| Compound | System | Method | Remark | d_avg of the bonds involved in the stretching mode [angstrom] |
|---|---|---|---|---|
| Si(001)-2×1 surface without adsorbates | band of the Ge-P stretch of PH2 bonded to Ge (one mode per cell) at the reacting site after the step PH3(g) → PH2* + H* (at the two atoms of one dimer (bare Ge and bare Ge)), 2.4 nm² cell | rev-vdW-DF2 | the product may have lower forms | 2.357 |
| β-Si₃N₄(0001) with NH₂ and NH coverages of 6.0 and 6.0 nm⁻² | band of the antisymmetric N-H stretch of weakly hydrogen-bonded NH2 bonded to Si (2 modes per cell) at the reacting site before the step N-H* + SiMe3Cl → N-SiMe2Cl* + CH4, 1.5 nm² cell | PBEsol | - | 1.023 |